DFT results

pristine Mo(110), C atom (bonded to 2 H and C, and to 3 Mo of the surface) of intact adsorbed C2H4, at a coverage of 0.89/nm²; PBEsol ΔSCF on r2SCAN+rVV10 geometries (remark: not checked against measurements; at best metastable, as a reacted form is lower); C 1s core-electron binding energy shift (ΔCEBE) from C attached to 2 H and another C in an isolated C$_{2}$H$_{4}$ molecule, with the adsorbate-free slab's work function added: -1.71 eV
dried a-SiO$_{2}$ slab with a free OH coverage of 1.4 nm⁻² and strained Si exposed at the surface, C atom (in C9H17N2Zr; bonded to H, 2 C and Zr; one of 5 alike) of reacted ZrCp(NMe2)3 (split into C9H17N2Zr (on O) and C2H6N (on Si)), at a coverage of 0.69/nm²; PBEsol ΔSCF on r2SCAN+rVV10 geometries (remark: not checked against measurements; one small patch, and a learned potential made the glass; the surface is metastable, as it has a lower form; other products may be lower); core-level C 1s binding-energy shift (relative to C bonded to H, 2 C and Zr in gaseous ZrCp(NMe2)3): -0.01 eV
Si(100)-(2×1):Cl with Cl–Si–Si–Cl dimers, C atom (in C6H10; bonded to 3 H and C; one of 2 alike) of reacted 3-hexyne (turned into C6H10Cl (with Cl from the slab, on Si)), at a coverage of 0.85/nm²; r2SCAN ΔSCF on r2SCAN+rVV10 geometries (remark: not checked against measurements; other products may be lower); core-level C 1s binding-energy shift (relative to C bonded to 3 H and C in gaseous hexyne): -0.71 eV; initial-state part of the C 1s shift (relative to C bonded to 3 H and C in gaseous hexyne): 0.73 eV; final-state (screening) part of the C 1s shift (relative to C bonded to 3 H and C in gaseous hexyne): -1.44 eV
pristine Ru(0001), C atom (in CH3; bonded to 3 H, and to 3 Ru of the surface) of reacted Pt(MeCp)Me3 (split into C2H6Pt (on Ru), C6H7 (on Ru) and CH3 (on Ru)), at a coverage of 0.99/nm²; RPBE ΔSCF on r2SCAN+rVV10 geometries (remark: not checked against measurements; other products may be lower); C 1s BE shift (adsorbate-free surface WF added, ref. C bonded to 3 H and Pt in MeCpPtMe3 gas): -0.16 eV
bare α-Al2O3(0001), C atom (bonded to 3 H and Si; one of 3 alike) of intact adsorbed SiMe3(NMe2), coverage 0.73 per nm²; r2SCAN ΔSCF on r2SCAN+rVV10 geometries (remark: not checked against measurements); ΔE$_{B}$(C 1s) relative to C bound to one Si and 3 H in gaseous (CH3)3SiN(CH3)2: -0.28 eV; initial-state shift ΔE$_{init}$(C 1s) relative to C bonded to 3 H and Si in a free Me3SiNMe2 molecule: 0.59 eV; final-state (relaxation) part of the C 1s binding-energy shift vs C bound to 3 H and one Si in gaseous (dimethylamino)trimethylsilane: -0.87 eV
bare, unpassivated amorphous InGaZnO$_{4}$, C atom (bonded to 2 C and 2 Co) of intact adsorbed dicobalt hexacarbonyl tert-butylacetylene, at a coverage of 0.86/nm²; r2SCAN ΔSCF on r2SCAN+rVV10 geometries (remark: not checked against measurements; one small patch, and a learned potential made the glass); core-level C 1s binding-energy shift (relative to C bonded to 2 C and 2 Co in gaseous CCTBA): -0.07 eV; initial-state part of the C 1s shift (relative to C bonded to 2 C and 2 Co in gaseous CCTBA): 0.78 eV; final-state (screening) part of the C 1s shift (relative to C bonded to 2 C and 2 Co in gaseous CCTBA): -0.85 eV
hydroxylated monoclinic HfO2(-111), with 2.3 terminal OH and 2.3 bridging OH per nm², C atom (in CH3O3S; bonded to 3 H and S) of the adsorbed product of the step OH* + MeSO3H → O3SMe* + H2O, coverage 0.76 per nm²; r2SCAN ΔSCF on r2SCAN+rVV10 geometries (remark: not checked against measurements; the product may have lower forms); C 1s XPS chemical shift vs. gas-phase CH3SO3H (C bonded to 3 H and S): -0.84 eV; initial-state part of the C 1s shift (relative to C bonded to 3 H and S in gaseous MeSO3H): 0.20 eV; final-state (screening) part of the C 1s shift (relative to C bonded to 3 H and S in gaseous MeSO3H): -1.04 eV
p(2×2)-O/Ir(111) (0.25 ML, fcc hollow), C atom (bonded to O, and to Ir of the surface) of intact adsorbed Mo(CO)6, at a coverage of 0.98/nm²; RPBE ΔSCF on r2SCAN+rVV10 geometries (remark: not checked against measurements; partly dissociated, with a bond stretched by over 18%; at best metastable, as a reacted form is lower; a bond of the surface opens); C 1s core-level shift (work function of the adsorbate-free surface added) with respect to C bound to O and Mo in gaseous molybdenum hexacarbonyl: -1.64 eV
β-Si3N4(0001) with 6.0 NH2 and 6.0 NH per nm², C atom (in C4H10AlO; bonded to 3 H and C; one of 2 alike) of the adsorbed product of the step N-H* + AlMe2(OiPr) → N-AlMe(OiPr)* + CH4, coverage 0.67 per nm²; r2SCAN ΔSCF on r2SCAN+rVV10 geometries (remark: not checked against measurements; the product may have lower forms); C 1s BE shift from gas-phase Al(CH3)2(OiPr) (reference atom: C bonded to 3 H and C): -1.58 eV; initial-state part of the C 1s shift (relative to C bonded to 3 H and C in gaseous AlMe2(OiPr)): -0.48 eV; final-state (screening) part of the C 1s shift (relative to C bonded to 3 H and C in gaseous AlMe2(OiPr)): -1.10 eV
bare Rh(111), C atom (in C6H18N3Sn; bonded to 3 H and N; one of 6 alike) of reacted Sn(NMe2)4 (split into C6H18N3Sn (on Rh) and C2H6N (on Rh)), coverage 1.01 per nm²; RPBE ΔSCF on r2SCAN+rVV10 geometries (remark: not checked against measurements; other products may be lower); C 1s BE shift vs. C bonded to 3 H and N in Sn(NMe2)4(g) (WF of adsorbate-free surface added): -0.78 eV
clean RuAl(110), C atom (bonded to H and 2 C, and to Ru of the surface) of intact adsorbed NiCp2, at a coverage of 1.00/nm²; PBEsol ΔSCF on r2SCAN+rVV10 geometries (remark: not checked against measurements; partly dissociated, with a bond stretched by over 18%); E$_{B}$(C 1s) + Φ(adsorbate-free surface) − E$_{B}$(C 1s of C bonded to 4 H in gas-phase CH$_{4}$): -1.96 eV
C in Fd-3m, As on C's site next to B on C's site, charge 0, atom: C with 3 C at 1.51 to 1.54 Å and 1 B at 1.55 Å, 1.5 Å from the defect; HSE06 ΔSCF on r2SCAN geometries (remark: such values missed their lab check); C 1s BE shift vs. pristine crystal: -1.17 eV